crystal  space group  system  method  electrons' deformation potential [eV]
Sb2 Zn1  No. 14  temperature: 600, bands: hse06, carriers: electrons, doping: 19  strained cells' levels (r2SCAN, without spin-orbit coupling)  2.4